Computed values

| Formula | Symmetry | Method | Result |
|---|---|---|---|
| FeNb₃Ta₂ | Cmmm | r2SCAN | logarithmic volume derivative of the magnetic moment 3.45; B 174 GPa |
| Ag₃Cl₈MgRb₃ | R-3m | r²SCAN+rVV10 | heat of formation -1.6 eV per atom |
| Ta4NbRu | Cmmm | r2SCAN | modulus of rigidity 89.1 GPa; elastic modulus (E) 236 GPa; Poisson's ratio 0.32; ρ_calc 14.9 g/cm^3; B 223 GPa; universal anisotropy factor AU 0.15 |
| Ag₄AsSe₃ | Cc | r2SCAN | heat of formation 0.0 eV per atom |